DFT results

At the rev-vdW-DF2//r2SCAN+rVV10 level, the reaction O-HfCl3* + H2O2 → O-HfCl2(OOH)* + HCl (co-reactant's ligand exchange; following O-H* + HfCl4 → O-HfCl3* + HCl; the grafted Hf is bonded to one O and one OH of the surface) on hydroxylated (101) surface of α-cristobalite SiO<sub>2</sub>, 4.9 OH nm⁻², all single silanols (1.63 nm² supercell) (remark: not checked against measurements) shows an E<sub>ads</sub> before reaction (negative = bound) of -0.90 eV, an energy of the separated products relative to the separated reactants of 0.03 eV, a reaction energy at the most stable site found, from separated reactants to separated products of -0.05 eV, a ΔE<sub>rxn</sub> from the separated reactants to the adsorbed products, prior to desorption of -0.14 eV and an energy of desorption of the gaseous product of 0.18 eV. At the rev-vdW-DF2//r2SCAN+rVV10 level, the etch step (*Si)(*SiH)SiF2 + HCl(g) → (*Si)SiClF2 + *SiH2 (HCl breaking the Si-Si chain bond; once the site has reacted with 1 HF) on Si(110):H (1 H per top Si) (cell area 1.25 nm²) (remark: not checked against measurements) shows an adsorption energy E<sub>ads</sub> before reaction (negative = exothermic) of -0.20 eV, a ΔE<sub>rxn</sub> from isolated reactants to product of -0.02 eV and an energy change on forming the product from the separated reactants at the most favourable site identified of -0.13 eV. According to rev-vdW-DF2//r2SCAN+rVV10, the reaction H2(g) → H* + H* (dissociative adsorption) at the two atoms of one dimer (bare As and bare As) on clean (001) surface of GaAs in the β2(2×4) structure (top dimer, 2.55 nm² surface cell) (remark: not checked against measurements) has an E<sub>ads</sub> before reaction (negative = bound) of -0.06 eV and an energy of reaction, from isolated reactants to product of 1.03 eV. At the RPBE//r2SCAN+rVV10 level, the reaction GeH4(g) → GeH3* + H* (dissociative adsorption; GeH3 goes to the Ge atom and H to the Si atom) at two neighbouring rebonded atoms at a step's foot (bare Si and bare Ge) on otherwise H-covered Si(001)-2×1 with rebonded SB steps (4.73 nm² cell) (remark: not checked against measurements) shows an E<sub>ads</sub> before reaction (negative = bound) of -0.12 eV and an energy of reaction, from isolated reactants to product of -1.94 eV.